DFT results

When epsilon-InSe [P-6m2] is calculated with r²SCAN+D4, the energy relative to the R3m phase is 0.26 meV atom⁻¹. We ran bond-order (force field) on ordered Cd0.5Zn0.5Te [P3m1] and found that its energy relative to the R3m phase is 0.49 meV atom⁻¹. We ran RPA@r²SCAN on GaMo2C [P-6m2] and found that its energy relative to the R3m phase is 49.18 meV atom⁻¹. We ran r²SCAN+rVV10 on GeTe [Pnma] and found that its energy relative to the R3m phase is 20.89 meV atom⁻¹. When ordered Mg0.5Zn0.5S [P-4m2] is calculated with OFR2, the energy relative to the R3m phase is -2.28 meV atom⁻¹. We ran r²SCAN on AlSe [R-3m] (remark: doubtful: it includes the strain energy of another functional's geometry) and found that its energy relative to the R3m phase is 4.78 meV atom⁻¹.